Calculated properties

| Crystal | Symmetry | Case | Functional | Result | measured |
|---|---|---|---|---|---|
| rhombohedral In2GaAlSb4 | R3m, rhombohedral | - | DFT (r2SCAN) | volume per atom 32.1 A^3/atom | - |
| rhombohedral CdZn3SiO6 | R3m, rhombohedral | - | DFT (r2SCAN) | volumetric mass density 5.776 g/cm3; mean NN distance 1.933 Å; length of lattice vector a 3.178 Å; unit-cell edge length c 42.65 Å; average distance from the Si site to its 7 nearest neighbors 1.980 Å | - |
| orthorhombic digallium trisulfide | Imm2, orthorhombic | - | SCAN+rVV10 | calculated direct gap Eg,dir 2.040 eV | Ga2S3 (Cc): band gap = 2.8 eV |
| orthorhombic ZrAuAg2 | Pmm2, orthorhombic | - | DFT (r2SCAN) | volume per atom 18.6 A^3/atom | - |
| rhombohedral MgAl2SnO6 | R3, rhombohedral | - | DD-r2SCANH+SOC | calculated VBM–CBM gap 6.76 eV | - |
| InGaAlBSb4 | Pm | - | DFT (PBEsol) | electronic density of states near the Fermi level (within about 0.4 eV) 0.097 states/eV per atom; polycrystalline shear modulus in the Voigt-Reuss-Hill approximation 29.75 GPa; Hill Young's modulus EH 75.69 GPa; highest Gamma-point phonon wavenumber of the calculated cell 487.3 cm-1; mixing enthalpy with respect to Amm2 InGaAl2Sb4 and Amm2 InGaB2Sb4 35.33 meV/atom; isotropic Poisson ratio (VRH) 0.272 | - |
| tetragonal Cu2AlBSe4 | I-4, tetragonal | - | hybrid DFT (HSE06) | calculated direct gap Eg,dir 2.644 eV | - |
| trigonal nickel diselenide | P-3m1, trigonal | under biaxial strain of +2.4% in the (0001) plane, other dimensions fixed | r2SCAN+D3(BJ) | lowest ω_opt(Γ) (< 0 if imaginary) 129.3 cm-1 | - |
| delafossite YCuO2 | R-3m, rhombohedral | under biaxial strain of +2% in the (11-20) plane, other dimensions fixed | hybrid DFT (HSE06) | calculated direct gap Eg,dir 4.074 eV; elastic strain energy 11.83 meV/atom; mean biaxial stress (tension positive) 5.927 GPa | - |
| monoclinic YCuSnSe2S | Cc, monoclinic | (100)-plane biaxial strain: +1.2% | GW (G0W0@r2SCAN) | calculated direct gap Eg,dir 1.978 eV | - |
| tetragonal LaYO2Te | I4mm, tetragonal | - | hybrid DFT (HSE06) | calculated VBM–CBM gap 2.25 eV | - |
| trigonal ordered In0.5Ga0.5N | P3m1, trigonal | -1% [0001] uniaxial strain | PET-OMAD-S (machine-learned potential) | lowest ω_opt(Γ) (< 0 if imaginary) 101.5 cm-1 | - |